Calculated properties

HSE06 predicts that the (110) surface of Cs2SiH6 (Fm-3m) (5.9 Å film) has a CBM depth below vacuum of 1.52 eV.
HSE06 predicts that the (010) surface of Sr6SeTe5 (C2/m) (20.8 Å film) has a CBM depth below vacuum of 2.51 eV.
LDA gives the (100) surface of IrF4 (Fdd2) (14.0 Å film) a CBM depth below vacuum of 7.30 eV.
r2SCAN predicts that the RaO(11-20) surface (P63/mmc) (3.9 Å thin film) has a CBM depth below vacuum of 0.81 eV.